Computed values

At the r²SCAN+rVV10 level, the reaction RuO4 → RuO3* + O* at a full inhibitor layer of octylphosphonic acid (bound by OctPO3H2 → PC8H18O3* + ½ H2; 5.0 per nm²) on bare TiN(100) (1.78 nm² cell) (remark: its electronic state is in doubt; other bonds change too) shows a Bader charge of the reacting Ti atom at the transition state of 1.93 e, a Bader charge of the reacting Ru atom at the transition state of 1.19 e and a Bader charge of the reacting O atom at the transition state of -1.19 e.